formula  symmetry  case  functional  remark  result
SiH3OCH(CH3)2* dissociation into SiH2OCH(CH3)2* and H* on the Si-terminated C49-TiSi2(021) surface (a < c < b)  -  -  optB88-vdW//rev-vdW-DF2  not checked against measurements  reaction energy for separately adsorbed reactants and products -0.88 eV
La-W co-doped m-ZrO2 (P21/c), 6.25 cat% La and 3.12 cat% W  -  fully relaxed Zr29La2WO64 supercell, one special quasi-random structure  DFT-LDA  not checked against measurements  direction-averaged optical permittivity 5.37
Al at the [1-100](11-21) STGB in hcp Ru (tilt axis [1-100], boundary plane (11-21))  -  1 solute atom per 0.84 nm²  DFT (PBEsol)  only its sign in r2SCAN was checked against measurements  Rice-Wang embrittlement energy per solute atom, signed negative for embrittlers and positive for cohesion enhancers, solute at its lowest-energy site on either fracture surface -0.97 eV
amorphous SiO2 with 4.1 OH per nm²  -  reaction O-H* + Mo(C6H6)2 → O-Mo(C6H6)(C6H6·H)* at a full inhibitor layer of (dimethylamino)trimethylsilane (bound by SiMe3(NMe2) + H* → SiC3H9* + C2H7N; 2.8 per nm²), 1.45 nm² cell, gas at 10 Pa  transition-state theory on HSE06-D3(BJ)//r2SCAN+rVV10  not checked against measurements; a spectator ligand has slipped on or left its metal; a structure isn't fully relaxed; one patch of a glass that a learned potential made; the product can fall back, so it assumes a further step that takes 1 s; the slab has a lower form; with estimated vibrations  log10 of the site-normalised net rate (s⁻¹) at 150 °C, parallel reactions not considered -37.6; log10 of the site-normalised net rate (s⁻¹) at 250 °C, parallel reactions not considered -33.1; log10 of the site-normalised net rate (s⁻¹) at 350 °C, parallel reactions not considered -30.1
single Li atom on freestanding 1T-HfS2 monolayer with one S vacancy in the top S layer  -  relaxed adsorption geometry, approach from above, periodic sheet of 47 atoms  r2SCAN+rVV10  the spin state depends on the k-mesh  E_HOMO vs. vacuum level on the side with the atom -4.75 eV; lowest unoccupied level relative to vacuum on the atom side -4.66 eV
bare Rh(111)  -  surface Rh atom (bonded to 9 Rh, and to 2 O of the adsorbate; 0.1 Å above the adsorbate-free surface's top heavy atom; one of 2 alike) beside intact adsorbed RuO4, coverage 1.01 per nm²  r2SCAN ΔSCF on r2SCAN+rVV10 geometries  its lab check passed, but had no case like this; partly dissociated, with a bond stretched by over 18%; at best metastable, as a reacted form is lower  Rh 3d5/2 BE (vs. E_F, one-point calibration to experiment) 307.43 eV; binding energy offset of the rhodium 3d5/2 photoemission peak from the substrate's own peak 0.21 eV; initial-state contribution to the Rh 3d5/2 core-level shift relative to the substrate peak 0.14 eV; relaxation contribution to the Rh 3d5/2 chemical shift with respect to the substrate peak 0.07 eV
gaseous Hf(NMe2)(OH)  -  name: (dimethylamido)(hydroxo)hafnium  ωB97M-V without VV10//ωB97X-D3(BJ)  -  dipole moment 1.87 D
bare Cu(110)  -  recoil ejection of Cu from the surface, kick 25° from the outward normal at a random open azimuth to the Cu atom, which has 7 Cu-Cu bonds to the surface and is outermost, 0.72 nm² cell at 0 K, one trajectory after a recoil of 6.516 eV  r2SCAN molecular dynamics  -  peak retarding force on the recoiling copper atom 1.82 eV/Å; upward displacement of the Cu atom at maximum force 1.55 Å; zenith angle of the direction of travel as the ejected Cu clears the surface 67 degrees; in-plane kinetic energy of Cu on leaving the surface 1.77 eV; total kinetic energy of the slab atoms at the moment the Cu comes clear 0.14 eV; maximum substrate atom displacement at the moment of Cu escape 0.31 Å
Si-O bond breaking by H3PO4(aq) plus H3O⁺(aq) in SiO2 modeled as a Si(OH)2F-OSi(OH)3 cluster  -  3 additional explicit water molecules, 1 M preassociated etchant, alternative associative pathway, not the lowest path found  ωB97M-V/C-PCM//B3LYP-D4  this method missed its lab check  Gibbs free energy barrier at 25 °C (largest rise from the reactants or any preceding minimum) 62.0 kJ/mol
monoclinic ZrO2  P21/c  Ru on Zr's site, net spin 0 μB at charge -2 and 1 μB at charge -3  HISS  a lower electronic state was found; one charge is never the lowest (negative U); one vibration describes it poorly; such values missed their lab check  Huang–Rhys factor S for relaxation in charge state -2 from the geometry of charge state -3 89; energy of the effective phonon mode at charge -2, 1D configuration coordinate for the -2/-3 transition 27 meV; energy of the effective phonon mode at charge -3, 1D configuration coordinate for the -2/-3 transition 24 meV
gas-phase ion-pair formation e⁻ + i-C3F7CN → i-C3F7⁺ + CN⁻ + e⁻  -  parent molecule: heptafluoroisobutyronitrile  r2SCAN-D4//ωB97X-D3(BJ)  not checked against measurements  thermodynamic energy threshold E_thr at 0 K 10.70 eV
ZrO2 with the monoclinic P21/c structure and 6.25% cationic substitution by Ce  -  fully relaxed Zr30Ce2O64 supercell, one special quasi-random structure  DFT (PBEsol)  not checked against measurements  direction-averaged optical permittivity 5.44
the aqueous cleavage of the Si-Si bond of Si(SiH3)2(OH)-SiH3 (a cluster model of silicon) by water  -  4 further explicit waters, in pure water, associative path  LC-ωPBE-D3(BJ)/SMD//B3LYP-D4  this method missed its lab check  Gibbs free energy barrier at 25 °C (largest rise from the reactants or any preceding minimum) 114.2 kJ/mol; base-10 logarithm of the per-bond Eyring rate (s⁻¹) in neat water at 25 °C -7.2
Si(110), with one F on each top Si atom  -  etch step (*Si)SiF3 + HF(g) → *SiH + SiF4(g) (HF breaking the last Si-Si back bond; once the site has reacted with 2 F2), 1.25 nm² cell  transition-state theory on HSE06-D3(BJ)//r2SCAN+rVV10  r2SCAN+rVV10 missed its lab check on barriers; a higher saddle may lie on the way; a lower path may exist  log₁₀ of the barrier-crossing rate (s⁻¹ per free site) from the gas phase at 25 °C and 1 Torr -26.0; log₁₀ of the barrier-crossing rate (s⁻¹ per free site) from the gas phase at 250 °C and 1 Torr -13.8; log₁₀ of the barrier-crossing rate (s⁻¹ per free site) from the gas phase at 600 °C and 1 Torr -7.2; log10(k/s⁻¹) for barrier crossing from the adsorbed state at 25 °C -19.3
amorphous InGaZnO4 surface with OH at an areal density of 6.9 nm⁻²  -  surface Ga atom (bonded to 5 O; 4.4 Å below the adsorbate-free surface's top heavy atom) beside intact adsorbed AlMe2Cl, adsorbate coverage of 0.86 per nm²  r2SCAN ΔSCF on r2SCAN+rVV10 geometries  its lab check passed, but had no case like this; one small patch, and a learned potential made the glass; the surface is metastable, as it has a lower form; a bond of the surface opens  binding energy offset of the gallium 2p3/2 photoemission peak from the substrate's own peak 0.29 eV; initial-state contribution to the Ga 2p3/2 core-level shift relative to the substrate peak 0.14 eV; relaxation contribution to the Ga 2p3/2 chemical shift with respect to the substrate peak 0.15 eV
a shorted capacitor of polar (Pca21) Hf0.5Zr0.5O2 (111) between Ru(0001) electrodes  -  6 cation planes thick, ordered alloy, hcp Ru strained to fit the film, abrupt single-domain model, polarization counted from cubic fluorite, with 1 O removed for each outermost cation at its top interface  r2SCAN+rVV10  not checked against measurements; such voltages were far off in lab checks, mostly with the wrong sign  top-minus-bottom electron barrier asymmetry at D = 0, expressed as a voltage -0.35 V
Pt3Ge  I4/mcm  r2SCAN-optimized geometry  r2SCAN + Boltzmann transport with a constant mean free path  this method missed its lab check; the lattice has imaginary phonons at 295 K in one or more functionals; the bands' parts of the mean Hall coefficient nearly cancel, so unequal scattering could change even its sign  295 K Hall concentration (unsigned, from the mean Hall coefficient) 1.51 ×10²² cm⁻³; Hall mobility at 295 K divided by the mean free path in nm 0.716 cm2/V·s
Lu2Zn17  R-3m  r2SCAN-optimized geometry  LAK + Boltzmann transport with a constant mean free path  not checked against measurements  three-axis average of the transverse orbital MR at a field-mean free path product of 100 T nm 4.3 %; three-axis average of the transverse orbital MR at a field-mean free path product of 1000 T nm 93 %; longitudinal orbital magnetoresistance Δρ/ρ at Bℓ = 100 T nm, averaged over three axes 2.3 %; longitudinal orbital magnetoresistance Δρ/ρ at Bℓ = 1000 T nm, averaged over three axes 32 %
O-substituted CoSi2(111) (Si-terminated, one Si → O, site depth 4.5 Å)  -  O moves off-site on relaxation  RPBE on rescaled rev-vdW-DF2 geometries  the same calculation in rev-vdW-DF2 missed its lab check on pure metals; the thin clean slab is slightly more stable with its upper planes slid; in this small cell a structure with slid planes lies lower  O_Si defect formation energy with chemical potentials from gas-phase H2O minus H2 for O and the elemental solid for Si 3.03 eV
NiAl  Pm-3m  free-standing 0.61 nm thick (110) film, 3 atomic layers, with 8.6 F atoms/nm² adsorbed in an ordered layer on the top face, 300 K, current along [001]  PBEsol on rescaled r2SCAN geometries  not checked against measurements  Sharvin conductance per unit width with E_F shifted by -0.2 eV 6.08 G₀/nm; Sharvin conductance per unit width with E_F shifted by -0.1 eV 5.99 G₀/nm; Sharvin conductance per unit width with E_F shifted by +0.1 eV 7.28 G₀/nm; Sharvin conductance per unit width with E_F shifted by +0.2 eV 6.91 G₀/nm
HZO (HfZrO4)  Pc  Zn interstitial, ordered alloy, lowest-energy configuration along the migration path  DFT (PBEsol)  a rival form or path lies close; not checked against measurements  algebraically smallest eigenvalue of P_ij, the elastic dipole tensor, in the 0 charge state (positive if the crystal expands) 11.1 eV; middle principal value of the elastic dipole tensor P_ij at q = 0 (positive = expands the crystal) 15.8 eV; maximum eigenvalue of the elastic dipole tensor P_ij for q = 0 (positive = expansive) 19.1 eV
gas-phase reaction AlMe3(NH3) → AlMe3 + NH3  -  -  a collision-limit estimate on ωB97M(2)//PBE0-D3(BJ)  not checked against measurements  maximum possible log10 k∞ at 200 °C, k∞ in s⁻¹ 7.0; maximum possible log10 k∞ at 300 °C, k∞ in s⁻¹ 8.7; maximum possible log10 k∞ at 400 °C, k∞ in s⁻¹ 9.9
gas-phase ion-pair formation e⁻ + SnCl3(dmae) → SnCl3⁻ + dmae⁺ (rearranged) + e⁻  -  dmae: 2-dimethylaminoethoxo  r2SCAN-D4//ωB97X-D3(BJ)  not checked against measurements  thermodynamic energy threshold E_thr at 0 K 4.55 eV
Cl on O's site in amorphous In-Ga-Zn oxide (In:Ga:Zn = 5:1:6)  -  at an O site originally bonded to Ga at 1.82 Å, In at 2.13 Å, In at 2.19 Å  DFT (r2SCAN)  a learned potential made the glass; not checked against measurements; one site in one model  energy of reaction of ½Cl2 with the oxygen vacancy of charge 0 to give a filled site of charge +1 (Fermi level at the bottom of the conduction band, negative if energetically favourable) -2.44 eV; energy of reaction of ½Cl2 with the oxygen vacancy of charge +2 to give a filled site of charge +1 (Fermi level at the bottom of the conduction band, negative if energetically favourable) -1.17 eV
the reaction CCHCHCHC* + O* → CCHCHCC* + OH* on Ir(211)  -  -  rev-vdW-DF2  not checked against measurements  reaction energy for separately adsorbed reactants and products 0.27 eV
the gas-phase dissociative electron attachment e⁻ + RhCl(CO) → RhCl⁻ + CO  -  -  r2SCAN-D4//ωB97X-D3(BJ)  not checked against measurements; a ground state's spin is unsure  thermodynamic energy threshold E_thr at 0 K 0.73 eV
the reaction CH3I* → CH3* + I* on Al/Sc-terminated Al3Sc(111)  -  -  rev-vdW-DF2  not checked against measurements  reaction energy for separately adsorbed reactants and products -1.53 eV
gaseous ZrO(OH)2  -  name: dihydroxooxozirconium  ωB97M-V without VV10//ωB97X-D3(BJ)  not checked against measurements  mean static electronic polarizability ⟨α⟩ 7.10 Å^3
monoclinic HfO2  P21/c  P on O's site, on the O site with 3 Hf neighbours at a mean 2.08 Å, net spin 1 μB at charge +2 and 0 μB at charge +1, in a metastable form at charge +1  HISS  it has rearranged away from the named sites; one charge is never the lowest (negative U); the host also self-traps holes; such barriers missed their lab check, and real ones can be far lower  hole capture barrier from Marcus theory (initial charge state +1) 1.12 eV
gaseous Co(CO)(NO)  -  name: carbonyl(nitrosyl)cobalt  CCSD(T)//ωB97X-D3(BJ)  not checked against measurements; not a one-electron transition, so may not be a spectrum's first strong band  E(neutral) − E(anion) at the anion's equilibrium geometry 2.17 eV
near-interface oxygen vacancy in a-Al2O3/a-InGaZnO4  -  1.6 Å into the amorphous InGaZnO4 from interface 2, total charge +2, reaction: H in the O vacancy + H on a nearby anion → the vacancy + H2  HSE06 + transition-state theory with a kT/h prefactor  one path at one site in one model; the reactants have a lower arrangement; not checked against measurements  log10 of the zero-point-energy-corrected forward reaction frequency in Hz (s⁻¹) at 125 °C -1.5; log10 of the zero-point-energy-corrected forward reaction frequency in Hz (s⁻¹) at 400 °C 4.6
molybdenum (Mo)  Im-3m  freestanding 1.1 nm thick membrane with (100) surface orientation, made, 7 atomic layers thick, top surface covered by an ordered chlorine overlayer at 10.1 atoms nm⁻², T = 300 K, current ∥ [001]  RPBE on rescaled r2SCAN geometries  not checked against measurements; the adsorbed atoms are so close that they probably repel and overlap  ballistic conductance per unit width G/W 12.5 G₀/nm; ballistic Landauer conductance per cross-sectional area G/A 0.871 ×10¹⁵ S/m²; ballistic conductance per unit area relative to bulk 0.699; conductivity relative to bulk at the same constant relaxation time 0.394